Calculations on YAgSSe in R-3m with rev-vdW-DF2 yield a calculated E_gap of 1.44 eV.
With HSE06, we obtain for a slab model of the (100) surface of Pd4Au4Bi (thickness: approx. 9 Å, indexing: ordered cell) a calculated E_gap of 0.00 eV.
Calculations on KMg4Bi3 in R-3m with CAM-B3LYP yield a calculated E_gap of 2.85 eV.
Calculations on Cd2HgS2Te in Imm2 with optB86b-vdW yield a calculated E_gap of 0.00 eV.
Calculations on Mg5Sb (100) in Cmmm (6.6 Å thin film) with LDA yield a calculated E_gap of 0.00 eV.
With HSE06, we obtain for TaMo5 in P-3m1 a calculated E_gap of 0.00 eV.
With r2SCAN+rVV10, we obtain for MgCoAs (110) in Pnma (8.4 Å thin film) (remark: doubtful) a calculated E_gap of 0.00 eV.
Calculations on Fe5Ni7 in Cmmm with HSE06 yield a calculated E_gap of 0.00 eV.